Q: What does PBE+U give for orthorhombic Cs<sub>2</sub>FeGe<sub>2</sub>O<sub>6</sub> [C222<sub>1</sub>, No. 20]?
A: The atomic volume is 18.8 Å3/atom.